Computed values

compound, space group, system, theory, remark, result, experiment
orthorhombic Ca₂O₆RuTi, No. 25, -, revTPSS, -, electronic density of states near the Fermi level (within about 0.2 eV) 0.320 states/eV per atom, -
monoclinic ordered Ge₀.₂Si₀.₈C, No. 8, +3% biaxial strain in the (100) plane, DFT (r2SCAN), -, electronic density of states near the Fermi level (within about 0.2 eV) 0.075 states/eV per atom; average in-plane stress (tensile positive) 9.598 GPa, -
PtNi3GeSi3, Pm, +2.4% uniaxial strain along [010], DFT (PBEsol), -, electronic density of states near the Fermi level (within about 0.2 eV) 0.293 states/eV per atom; strain energy per atom 2.887 meV/atom; σ_uniaxial (tensile > 0) 3.125 GPa, -
Li4CaCdGe2, R-3m, -, r2SCAN+rVV10, -, electronic density of states near the Fermi level (within about 0.2 eV) 0.208 states/eV per atom, -
orthorhombic NbO₄Ti, No. 65, -, r2SCAN+rVV10, -, electronic density of states near the Fermi level (within about 0.2 eV) 0.583 states/eV per atom, -
hexagonal N₄Nb₂TaZr, No. 187, -1.5% uniaxial strain along [0001], AM05, -, electronic density of states near the Fermi level (within about 0.2 eV) 0.233 states/eV per atom, -
monoclinic N₄Ti₂WZr, No. 10, -, SCAN, -, electronic density of states near the Fermi level (within about 0.2 eV) 0.395 states/eV per atom, -
rhombohedral FeNi, No. 166, -, DFT (PBEsol), -, electronic density of states near the Fermi level (within about 0.2 eV) 0.904 states/eV per atom; avg. Fermi velocity v_F 3.506 10⁵ m/s; spin polarization ratio near the Fermi energy -57.34 %; largest local spin magnetic moment μ_spin 2.539 Bohr magnetons, "Fe0.5Ni0.5 (alloy, Fm-3m): ordered moment 2.6 μB (for Fe, neutron diffraction and magnetometry)"
orthorhombic Au₂CuSn, No. 25, -, DFT (PBEsol), -, electronic density of states near the Fermi level (within about 0.2 eV) 0.289 states/eV per atom, -
monoclinic As₃SbTa₅, No. 8, -, DFT (r2SCAN), -, electronic density of states near the Fermi level (within about 0.2 eV) 0.312 states/eV per atom, -
monoclinic ordered IrSi₀.₂₅Ge₀.₇₅, No. 6, on the lattice of Ni4SiGe3, DFT (r2SCAN), -, electronic density of states near the Fermi level (within about 0.2 eV) 0.477 states/eV per atom, -
cubic AgCu₂Sn, No. 216, -, DFT (PBE), -, electronic density of states near the Fermi level (within about 0.2 eV) 0.216 states/eV per atom; avg. Fermi velocity v_F 12.25 10⁵ m/s, -
bcc Fe, -, -, DFT (LDA), -, electronic density of states near the Fermi level (within about 0.2 eV) 0.955 states/eV per atom; avg. Fermi velocity v_F 4.288 10⁵ m/s; spin polarization ratio near the Fermi energy 39.51 %; Voigt–Reuss–Hill shear modulus 117.2 GPa; Young's modulus E in the Hill approximation 305.6 GPa; C11 365.6 GPa, "shear modulus 80 GPa (average value for common material), Young's modulus 210 GPa (welded), C11 231.4 GPa (α, single crystal)"
Sr2TiNbO6, I4/m, -, vdW-DF2, -, electronic density of states near the Fermi level (within about 0.2 eV) 0.220 states/eV per atom, -
hexagonal Fe₅Y, No. 191, -3% biaxial strain in the (0001) plane, DFT (PBE), -, electronic density of states near the Fermi level (within about 0.2 eV) 0.861 states/eV per atom; spin polarization ratio near the Fermi energy 3.04 %; largest local spin magnetic moment μ_spin 1.911 Bohr magnetons, -
monoclinic Si₆TaTiV, No. 3, -2% biaxial strain in the (001) plane, SCAN, -, electronic density of states near the Fermi level (within about 0.2 eV) 0.255 states/eV per atom; strain energy per atom 16.76 meV/atom; average in-plane stress (tensile positive) -9.849 GPa, -
rhombohedral ordered In₀.₅GaAl₀.₅Se₃, No. 146, -, DFT (PBE), doubtful, electronic density of states near the Fermi level (within about 0.2 eV) 0.021 states/eV per atom, -
ε-NTa, No. 189, -3% biaxial strain in the (0001) plane, AM05, doubtful, electronic density of states near the Fermi level (within about 0.2 eV) 0.095 states/eV per atom, -
trigonal ordered W₀.₅Mo₀.₅N, No. 164, -1.5% uniaxial strain along [0001], DFT (PBEsol), -, electronic density of states near the Fermi level (within about 0.2 eV) 0.437 states/eV per atom; avg. Fermi velocity v_F 7.363 10⁵ m/s, -
orthorhombic Fe₂NiPt, No. 47, on the lattice of Fe2PtPd, DFT (LDA), -, electronic density of states near the Fermi level (within about 0.2 eV) 0.729 states/eV per atom; avg. Fermi velocity v_F 3.617 10⁵ m/s; spin polarization ratio near the Fermi energy -43.92 %; largest local spin magnetic moment μ_spin 2.655 Bohr magnetons, -
trigonal CoGe₆NiRu, No. 156, -, DFT (PBEsol), -, electronic density of states near the Fermi level (within about 0.2 eV) 0.449 states/eV per atom, -
cubic MoRuTaW, No. 216, +2% biaxial strain in the (001) plane, DFT (PBE), -, electronic density of states near the Fermi level (within about 0.2 eV) 0.830 states/eV per atom; avg. Fermi velocity v_F 3.598 10⁵ m/s; strain energy per atom 18.09 meV/atom; average in-plane stress (tensile positive) 8.826 GPa, -
hexagonal AlBaGa, No. 187, -, PBEsol+D3(BJ), -, electronic density of states near the Fermi level (within about 0.2 eV) 0.735 states/eV per atom; avg. Fermi velocity v_F 2.918 10⁵ m/s; Voigt–Reuss–Hill shear modulus 26.85 GPa; Young's modulus E in the Hill approximation 66.65 GPa; C11 88.35 GPa; C12 37.42 GPa, -
tetragonal CeNi₂Si₂, No. 139, on the lattice of CeNi2As2, DFT (PBEsol), doubtful, electronic density of states near the Fermi level (within about 0.2 eV) 1.452 states/eV per atom, -
monoclinic ordered Ta₀.₅Nb₀.₅N, No. 12, at 6 GPa, DFT (PBEsol), -, electronic density of states near the Fermi level (within about 0.2 eV) 0.321 states/eV per atom, -
monoclinic CoNi₃Pd₂, No. 5, -2% uniaxial strain along [001], DFT (PBEsol), -, electronic density of states near the Fermi level (within about 0.2 eV) 1.395 states/eV per atom; spin polarization ratio near the Fermi energy -77.52 %; largest local spin magnetic moment μ_spin 1.909 Bohr magnetons; strain energy per atom 2.733 meV/atom; σ_uniaxial (tensile > 0) -3.501 GPa, -
rhombohedral CGe₄HfSi₄, No. 160, at 2.5 GPa, rev-vdW-DF2, -, electronic density of states near the Fermi level (within about 0.2 eV) 0.510 states/eV per atom, -
orthorhombic Br₅CdIRb₂Sn, No. 47, -, DFT (r2SCAN), -, electronic density of states near the Fermi level (within about 0.2 eV) 0.020 states/eV per atom, -
rhombohedral GeSb₂Se₄, No. 166, "+1.5% biaxial strain in the (0001) plane, other dimensions held", DFT (PBE), doubtful, electronic density of states near the Fermi level (within about 0.2 eV) 0.341 states/eV per atom, -
LaCu2Sn2, P4/nmm, +3% uniaxial strain along [001], DFT (PBE), "doubtful: the k-mesh, or the interpolation on it, may be too coarse", electronic density of states near the Fermi level (within about 0.2 eV) 0.374 states/eV per atom, -
tetragonal Ge₄Pb, No. 119, +3.6% biaxial strain in the (001) plane, PW91, -, electronic density of states near the Fermi level (within about 0.2 eV) 0.175 states/eV per atom; strain energy per atom 15.86 meV/atom; average in-plane stress (tensile positive) 2.378 GPa, -
orthorhombic B₂CoMn, No. 31, "+1% uniaxial strain along [100], other dimensions held", DFT (LDA), -, electronic density of states near the Fermi level (within about 0.2 eV) 0.468 states/eV per atom; spin polarization ratio near the Fermi energy -53.03 %; largest local spin magnetic moment μ_spin 1.852 Bohr magnetons, -